DFT results

Calculations on monoclinic MoRe2S3Se2Te in Cm with r2SCAN+D3(BJ) (remark: doubtful: the gap is so narrow that the bands may be inverted) yield an electron effective mass m* of 0.74 m0.

Calculations on monoclinic SnTiLi4O6 in C2/m with DFT (r2SCAN) (remark: doubtful) yield an electron effective mass m* of 1.03 m0.

Calculations on Al2SiGeTe6 in Cm with r2SCAN+rVV10 yield an electron effective mass m* of 0.43 m0.

Calculations on monoclinic Zn4SbPN6 in Cm with TASK yield an electron effective mass m* of 0.26 m0.

With DFT (PBEsol), we obtain for orthorhombic CdBa3O4 in Cmmm an electron effective mass m* of 0.32 m0.

With TM, we obtain for rhombohedral HfSc2SrO6 in R-3 an electron effective mass m* of 1.42 m0.

With DFT (PBEsol), we obtain for Sc2Si2Se7 in C2/m (remark: doubtful: the gap is so narrow that the bands may be inverted) an electron effective mass m* of 0.27 m0.

With vdW-DF, we obtain for rhombohedral HfAg2I6 in R-3 (remark: doubtful) an electron effective mass m* of 0.91 m0.

With r2SCAN+D3(BJ), we obtain for MgZn5Se6 in P3m1 an electron effective mass m* of 0.14 m0.

Calculations on orthorhombic Sn2F3Br in Cmcm with DFT (r2SCAN) yield an electron effective mass m* of 0.49 m0.

Calculations on Al2SnS in I-42d with DFT (PBEsol) yield an electron effective mass m* of 0.30 m0.

With DFT (r2SCAN), we obtain for monoclinic Ga4SiGe3P4 in Cm (remark: doubtful) an electron effective mass m* of 0.28 m0.

With DFT (PBEsol), we obtain for triclinic CdZn3Hg2Se6 in P1 (remark: doubtful: the gap is so narrow that the bands may be inverted) an electron effective mass m* of 0.03 m0.

With BLYP+D3(BJ), we obtain for tetragonal MgCs2I2Cl2 in I4/mmm an electron effective mass m* of 0.43 m0.

With DFT (r2SCAN), we obtain for monoclinic Al2ZnSe3S in Cm an electron effective mass m* of 0.23 m0.

Calculations on Al6NP2As3 in P3m1 with DFT (r2SCAN) yield an electron effective mass m* of 0.22 m0.